Compound, System, Theory, Remark, Segregation energy from a substitutional site in bulk Ru (negative if bound) [eV]
Sn impurity at the (10-12) symmetric tilt boundary with [1-210] tilt axis in hexagonal close-packed Ru, "on a Ru site at a distance of 1.3 Å from the grain boundary plane, 1 solute atom per 0.69 nm² of boundary", r²SCAN, this method missed its lab check, -0.26